Crystal & Symmetry & Case & Functional & Distance between Ti and its nearest neighbor Ga in the +2 charge state [Å] & Distance between Ti and its nearest neighbor Ga in the +1 charge state [Å] \\
\hline
luzonite Ga$_{0.75}$Al$_{0.25}$As & P$\bar{4}$3m & Ti$_{\mathrm{i}}$ defect, ordered alloy & DD-RSH-CAM & 2.68 & 2.63 \\